crystal & system & functional & remark & result \\
\hline
a-SiO$_{2}$ (4.1 OH/nm²) & reaction O-H* + RuO4 → O-RuO3(OH)* at a full inhibitor layer of butanoic acid (bound by nPrCOOH + OH* → C4H7O2* + H2O; 3.4 per nm²), less one molecule per cell,, 1.45 nm² supercell, gas pressure 10 Pa & transition-state theory on optB88-vdW//r2SCAN+rVV10 & not checked against measurements; one patch of a glass that a learned potential made; the product can fall back, so it assumes a further step that takes 1 s; the slab has a lower form; with estimated vibrations & log10 of the site-normalised net rate (s⁻¹) at 150 °C, parallel reactions not considered -19.9; log10 of the site-normalised net rate (s⁻¹) at 250 °C, parallel reactions not considered -18.4; log10 of the site-normalised net rate (s⁻¹) at 350 °C, parallel reactions not considered -17.4 \\
amorphous InGaZnO4 of low density (5.24 g/cm³) & O atom (bonded to 2 In and 1 Ga at 1.83 to 2.14 Å), defect-free, quenched sample 4 & HSE06 on r2SCAN geometries & such values missed their lab check; a learned potential made the glass & electric quadrupole coupling constant C_Q of the O-17 nucleus 5.52 MHz \\